{"compound": "reduced-density amorphous InGaZnO4 (ρ = 4.75 g cm⁻³)", "system": "O atom (bonded to 1 In, 1 Ga and 1 Zn; 3.24 Å from the defect) at an O vacancy holding one H (charge -1; as H on metal; the missing O was bonded to 2 In and 1 Ga; nearest metals Ga at 1.8 Å, In at 2.2 Å, Zn at 2.7 Å, Ga at 3.0 Å and In at 3.2 Å)", "method": "DFT (r2SCAN)", "remark": "not checked against measurements; a learned potential made the glass; it may ionize in a larger cell; metals trap two of the electrons, and in HSE06 such forms are almost never as stable as charge +1; without the cell's charged background, about 0.2 eV higher per unit of positive charge; with the core hole its sign may differ", "initial-state O 1s binding-energy shift (relative to its element's mean in the defect-free film) [eV]": 0.11, "initial-state O 1s binding-energy shift (relative to the same atom without the defect) [eV]": -0.10}